According to a collision-limit estimate on CCSD(T)//PBE0-D3(BJ), the gas-phase reaction CoCl2(SMe2) → CoCl2 + Me2S (remark: not checked against measurements) has a log10 of an upper bound on the high-pressure rate constant in s⁻¹ at 200 °C of 6.3, a log10 of an upper bound on the high-pressure rate constant in s⁻¹ at 300 °C of 8.1 and a log10 of an upper bound on the high-pressure rate constant in s⁻¹ at 400 °C of 9.4.